According to mBJ, CdHg₂S₅Zn₂ in No. 160 has a m_h* (harmonic average over directions) of 0.542 mₑ.

At the BLYP level, CoGeSTe in No. 8 shows a density of states within about 0.2 eV of the Fermi energy of 0.550 states/eV per atom.